Computed values

A neutral Pt vacancy (VPt) (next to 4 Fe, 6 Ni and 2 Pt) in Fe2Ni3Pt3 (F222) (32-site supercell) was studied in vdW-DF2, where its average DOS within approximately ±0.4 eV of the Fermi level equals 1.021 states/eV per atom, its spin polarisation of the electronic states near the Fermi level equals -51.59 %, its total magnetic moment per cell equals 35.41 Bohr magnetons and its maximum spin magnetic moment on a single atom equals 2.971 Bohr magnetons.

C2N2NiSSe (Cm) was studied in HSEsol, where its maximum spin magnetic moment on a single atom equals 1.527 Bohr magnetons.

Al4AsBiPSb (Pm) was studied in PBEsol, where its E_form equals -0.17 eV/atom.

Cd at the Cu position (CdCu) in BC4CuN4 (P-43m) (1 out of 4) was studied in r2SCAN+D3(BJ)-ATM, where its computed max. energy gap near EF equals 3.024 eV and its computed HOMO-LUMO gap equals 0.000 eV.

Within PBEsol, a slab cut parallel to the (100) plane of Ba2PdPt (~11 Å thick, indexed on the ordered crystal's axes, outermost Pd replaced by Au) is found to have a mean distance to the closest neighbouring atom of 3.017 Å, a vertical distance between the top and bottom atoms of 9.602 Å and a distance from a substituted site to the nearest host atom in the film of 2.886 Å.

Within PBEsol, CoMn2Ni3Pd2 (Pmm2) is found to have an average DOS within approximately ±0.4 eV of the Fermi level of 1.186 states/eV per atom, a spin polarisation of the electronic states near the Fermi level of 7.94 % and a maximum spin magnetic moment on a single atom of 3.386 Bohr magnetons.

Within PET-OMAD-S (machine-learned potential), a neutral Y vacancy in Mg3Y3Au2Ga (P-62m) (27-atom cell, from the pure elements) is found to have an E_f of 2.54 eV.

Within HSE03, ordered In0.8Ga0.2P (100) (I-4) (slab thickness = 13.7 Å) is found to have a computed bandgap energy of 1.53 eV. Measurements on bulk In0.8Ga0.2P (alloy, F-43m) find a band gap of 1.54 eV (single crystal, 300 K, direct, absorption).

Within MACE-MPA-0 (machine-learned potential), In at the Cd position (InCd) in chalcopyrite As2CdGe (1 out of 10) is found to have an energy of substitution of 0.07 eV.

Within r2SCAN, Au2BiSn (100) (Pmmn) (slab thickness = 11.0 Å) is found to have a mean distance to the closest neighbouring atom of 2.834 Å, a slab thickness between the outermost nuclei of 8.778 Å and a shortest nearest-neighbor distance of 2.771 Å.

Within r2SCAN, Ru6SiV5 (010) (Cmmm) (slab thickness = 6.3 Å) is found to have an average DOS within approximately ±0.2 eV of the Fermi level of 0.899 states/eV per atom.

Within r2SCAN, the (110) surface of Hf3Fe2Cu (P4/mmm) (4.4 Å film) is found to have a work function φ of 3.91 eV.

Hf3Zr4TiN8 (P3m1) was studied in r2SCAN, where its average DOS within approximately ±0.4 eV of the Fermi level equals 0.265 states/eV per atom.

Within PBEsol, a slab cut parallel to the (100) plane of CGa2Ta4 (~7 Å thick, indexed on the ordered crystal's axes) is found to have a cell length a of 3.059 Å, a cell length b of 9.865 Å, a mean distance to the closest neighbouring atom of 2.265 Å and a vertical distance between the top and bottom atoms of 5.502 Å.

CInZr6 (11-20) (R-3) (slab thickness = 12.8 Å) was studied in r2SCAN, where its surface energy equals 1.75 J/m2.

Within LDA, a neutral S vacancy (VS) in As3S2TeY6 (C2/m) (36-atom simulation cell, with respect to the elemental phases) (remark: doubtful: it includes the strain energy of another functional's geometry) is found to have an E_f of 4.91 eV.